compound  space group  case  method  remark  result
BeCd3Te3Se  R3m, no. 160  -  DFT-r2SCAN  -  lowest Γ-point phonon frequency excluding acoustic modes (imaginary reported as negative) 38.61 1/cm; mean clamped-ion dielectric constant 7.225; directionally averaged long-wavelength refractive index 2.688
HfO2  Pca21  -3% biaxial strain in the (001) plane  PET-OMAD-S (machine-learned potential)  -  strain-induced change in total energy 31.17 meV atom⁻¹; mean in-plane stress σ_∥ (positive = tensile) -15.89 GPa
WPd2Ag  P4/mmm, no. 123  -0.75% isotropic strain within the (001) plane  LDA+SOC  -  density of electronic states g(E) within roughly 0.2 eV on either side of the Fermi level 0.513 states/eV per atom; average v_F 5.121 10⁵ m/s
CoMnCr4Se8  F-43m, no. 216  -  DFT-r2SCAN  not the ground state; without LO-TO splitting  highest phonon wavenumber at q = 0 (without LO–TO splitting) 292 1/cm